Computed values

Formula, Case, Theory, Remark, Harmonic wavenumber of the guest with the glass held still (highest mode) [cm-1], Harmonic wavenumber of the guest with the glass held still (2nd highest mode) [cm-1], Harmonic wavenumber of the guest with the glass held still (3rd highest mode) [cm-1]
Sc2O3 (amorphous), "one Ar atom, most stable site in a single supercell, center 0.81 Å from the nearest unperturbed host atom, shortest guest–host distance d(Ar–O) = 2.64 Å, static", r2SCAN+rVV10, a learned potential made the glass; bonds of the glass change, 260, 180, 160